## AlVO3 in C2/m
GGA-PBEsol results
remark: doubtful: the cell and its end members may not have kept one structure
mixing enthalpy with respect to C2/m Al2O3 and C2/m V2O3: 85.61 meV/atom